Task: estimate the DD-r2SCAN result for the oxygen-nitrogen pair (O_C–N_C) in 4H-CSi (h-site C next to h-site C, N↑ − N↓ equivalent to 0 μB with defect charge +3 and 1 μB with defect charge +2) (remark: the pair isn't bound at some charges; such values missed their lab check).
Answer: photon energy of vertical emission on electron capture at charge +3, if radiative 1.20 eV, vertical photoionisation energy for electron release from charge state +2 2.97 eV, vertical PL energy, valence band hole captured by the defect at q = +2 0.53 eV and vertical hole photoionization energy of the defect in charge state +3 2.30 eV

Q: What does DD-r2SCAN give for a nitrogen-on-oxygen substitution (N_O) in anatase O2Ti (No. 141) (spin magnetic moments of 1 and 0 μB in charge states +6 and +5, respectively, metastable in charge state +5) (remark: it has rearranged away from the named sites; one charge is never the lowest (negative U); an unsure charge correction; such values missed their lab check)?
A: The photon energy of vertical emission on electron capture at charge +6, if radiative is 0.28 eV and the vertical photoionisation energy for electron release from charge state +5 is 3.80 eV.

Q: What does DFT (r2SCAN) give for the germanium-gold pair (Ge_Si–Au_Si) in Si-I (spin magnetic moments of 3 and 2 μB in charge states 0 and -1, respectively, metastable in charge state -1) (remark: the spin is unsure; the pair isn't bound at some charges; such energies were too low in their lab check)?
A: The photon energy of vertical emission on electron capture at charge 0, if radiative is 0.14 eV, the vertical photoionisation energy for electron release from charge state -1 is 0.34 eV, the vertical PL energy, valence band hole captured by the defect at q = -1 is 0.43 eV and the vertical hole photoionization energy of the defect in charge state 0 is 0.63 eV.

Q: What does HISS give for a platinum-on-aluminum substitution (Pt_Al) in alpha-Al2O3 (spin-polarized, total moment 1 μB at charge state +2 and 0 μB at charge state +1) (remark: such values missed their lab check)?
A: The photon energy of vertical emission on electron capture at charge +2, if radiative is 7.86 eV and the vertical hole photoionization energy of the defect in charge state +2 is 1.59 eV.

Task: estimate the hybrid DFT (HSE06) result for the vacancy-aluminum pair (V_O–Al_Hf) in m-HfO2 (O site, CN = 3 (Hf), d_avg = 2.08 Å, M = 0 μB (q = +1), 1 μB (q = 0)) (remark: such energies were too low in their lab check).
Answer: photon energy of vertical emission on electron capture at charge +1, if radiative 0.29 eV and vertical photoionisation energy for electron release from charge state 0 2.62 eV

Q: What does HISS give for a copper-on-gallium substitution (Cu_Ga) in zinc-blende GaP (spin-polarized, total moment 1 μB at charge state -1 and 0 μB at charge state -2) (remark: such values missed their lab check)?
A: The photon energy of vertical emission on electron capture at charge -1, if radiative is 1.45 eV, the vertical photoionisation energy for electron release from charge state -2 is 1.76 eV, the vertical PL energy, valence band hole captured by the defect at q = -2 is 0.79 eV and the vertical hole photoionization energy of the defect in charge state -1 is 1.09 eV.

Task: estimate the HISS result for Ti on Zr's site in monoclinic ZrO2 (P21/c) (net spin 2 μB at charge +2 and 1 μB at charge +1) (remark: the same atoms are lower as another defect; such values missed their lab check).
Answer: photon energy of vertical emission on electron capture at charge +2, if radiative 3.92 eV

Q: What does DFT (r2SCAN) give for Ca on Ga's site next to a vacancy of Ga in beta-Ga2O3 (C2/m) (on the Ga site with 4 O neighbours at a mean 1.84 Å and the Ga site with 6 O neighbours at a mean 2.00 Å, net spin 1 μB at charge +1 and 2 μB at charge 0) (remark: the same atoms are lower as another defect; the spin is unsure; may be a broken-symmetry spin state; such energies were too low in their lab check)?
A: The photon energy of vertical emission on electron capture at charge +1, if radiative is 1.77 eV.

Task: estimate the hybrid DFT (HSE06) result for the vacancy-oxygen pair (V_Ga–O_N) in hexagonal GaN (spin-polarized, total moment 2 μB at charge state 0 and 1 μB at charge state -1) (remark: the spin is unsure; such energies were too low in their lab check).
Answer: photon energy of vertical emission on electron capture at charge 0, if radiative 1.22 eV, vertical photoionisation energy for electron release from charge state -1 2.28 eV, vertical PL energy, valence band hole captured by the defect at q = -1 0.93 eV and vertical hole photoionization energy of the defect in charge state 0 2.00 eV

Q: What does hybrid DFT (HSE06) give for a manganese-on-aluminum substitution (Mn_Al) in w-AlN (spin-polarized, total moment 3 μB at charge state +1 and 4 μB at charge state 0) (remark: such energies were too low in their lab check)?
A: The photon energy of vertical emission on electron capture at charge +1, if radiative is 3.43 eV, the vertical photoionisation energy for electron release from charge state 0 is 5.00 eV, the vertical PL energy, valence band hole captured by the defect at q = 0 is 0.59 eV and the vertical hole photoionization energy of the defect in charge state +1 is 2.16 eV.

Q: What does DFT (r2SCAN) give for the vacancy-vacancy pair (V_O–V_O) in ordered Hf0.5Zr0.5O2 (No. 7) (O site with Hf×2, Zr×1 at ⟨d⟩ = 2.11 Å plus O site with Hf×2, Zr×2 at ⟨d⟩ = 2.19 Å, spin moment 0 μB at q = +2, 1 μB at q = +1) (remark: a lower electronic state was found; such energies were too low in their lab check)?
A: The photon energy of vertical emission on electron capture at charge +2, if radiative is 0.32 eV and the vertical photoionisation energy for electron release from charge state +1 is 2.55 eV.

Task: estimate the DD-r2SCAN result for an iron-on-lanthanum substitution (Fe_La) in hexagonal La2O3 (spin-polarized, total moment 7 μB at charge state +2 and 6 μB at charge state +1) (remark: the host also self-traps holes; such values missed their lab check).
Answer: vertical PL energy, valence band hole captured by the defect at q = +1 0.07 eV and vertical hole photoionization energy of the defect in charge state +2 2.48 eV